Calculated properties

Q: What does r²SCAN give for trigonal Mn5S8 (No. 164)?
A: The maximum local magnetic moment is 4.01 μB, the magnetization is 0.62 T, the abs(P(EF)) is 95 % and the ferromagnetic stabilization energy relative to the lowest competing magnetic order is -13 meV per magnetic atom.